wurtzite-phase ZnO(0001) ALD starting surface with 5.6 bridging hydroxyls (OH) per nm², reaction O-GaCl2* + H2O → O-GaCl(OH)* + HCl (co-reactant's ligand exchange; following O-H* + GaCl3 → O-GaCl2* + HCl; the grafted Ga is bonded to one O and one OH of the surface), 1.08 nm² supercell / r2SCAN+rVV10 (remark: the polar slab has an unscreened field; the reference surface relaxed to a lower form; the saddle covers only part of the step) / transition-state interatomic distance of the Ga–O bond made in the reaction: 2.48 Å / transition-state interatomic distance of the H–O bond made in the reaction: 1.08 Å / transition-state interatomic distance of the H–Cl bond made in the reaction: 2.75 Å / R(O-H) in the transition-state geometry, shorter of the two bonds broken: 0.96 Å / TS bond length of the longer of the two O–H bonds that are cleaved: 1.37 Å / TS bond length of the Ga–Cl bond that is cleaved: 2.17 Å